Simulation summary

SevenNet-0 (machine-learned potential) gives the platinum gold oxide PtAuO2 (P2/m) (-2% uniaxial deformation along [001]) a strain energy E_s of 1.674 meV atom⁻¹ and an axial stress under uniaxial loading (tensile positive) of -1.657 GPa.

SevenNet-0 (machine-learned potential) gives the La-Y-Ni-Ga compound LaYNi4Ga2 (P-6m2) (+2.4% biaxial strain parallel to (0001)) a strain energy E_s of 7.960 meV atom⁻¹ and a mean in-plane stress (negative in compression) of 2.981 GPa.

PET-OMAD-S (machine-learned potential) predicts that ordered TaW4.5Mo0.5 (P-3m1) (+1.6% biaxial strain in (11-20), no Poisson relaxation) has a strain energy E_s of 15.17 meV atom⁻¹ and a mean in-plane stress (negative in compression) of 9.177 GPa.

MACE-MPA-0 (machine-learned potential) predicts that the Ti-Cu-Al compound Ti4CuAl (P4/mmm) (-0.75% biaxial strain parallel to (110)) has a strain energy E_s of 0.709 meV atom⁻¹ and a mean in-plane stress (negative in compression) of -0.970 GPa.

rev-vdW-DF2 predicts that Nb2CSe2 (R-3m) (-2% biaxial strain parallel to (0001)) has a strain energy E_s of 12.70 meV atom⁻¹ and a mean in-plane stress (negative in compression) of -5.928 GPa.

optB88-vdW gives B2 PdAl (Pm-3m) (-0.8% biaxial strain parallel to (001)) (remark: doubtful: the k-mesh, or the interpolation on it, may be too coarse) a strain energy E_s of 0.121 meV atom⁻¹ and a mean in-plane stress (negative in compression) of -0.632 GPa.

Tersoff (force field) gives ordered Si0.25Ge0.75 (P3m1) (+3% biaxial strain in (0001), no Poisson relaxation) a strain energy E_s of 23.83 meV atom⁻¹ and a mean in-plane stress (negative in compression) of 5.429 GPa.

MACE-MPA-0 (machine-learned potential) predicts that Sr2Pd4As3Pb (P-4m2) (-2.25% biaxial strain in (110), no Poisson relaxation) has a strain energy E_s of 11.56 meV atom⁻¹ and a mean in-plane stress (negative in compression) of -4.058 GPa.

MACE-MPA-0 (machine-learned potential) gives HfZr3Ni2Ge2Si2 (Cm) (-3% biaxial strain parallel to (010)) a strain energy E_s of 25.27 meV atom⁻¹ and a mean in-plane stress (negative in compression) of -8.444 GPa.

r2SCAN meta-GGA gives Pb4SSe2Te (C2/m) (+1.5% biaxial strain in the (001) plane) a strain energy E_s of 3.813 meV atom⁻¹ and a mean in-plane stress (negative in compression) of 1.361 GPa.

rev-vdW-DF2 gives ordered Hf0.2Ti0.8S2 (P-3m1) (+3% biaxial strain in (0001), no Poisson relaxation) a strain energy E_s of 17.20 meV atom⁻¹ and a mean in-plane stress (negative in compression) of 4.556 GPa.

EAM (force field) predicts that the Ti-Mo-Co-Pt compound TiMoCo3Pt3 (P-4m2) (-2.25% biaxial strain in (001), no Poisson relaxation) has a strain energy E_s of 20.42 meV atom⁻¹ and a mean in-plane stress (negative in compression) of -10.91 GPa.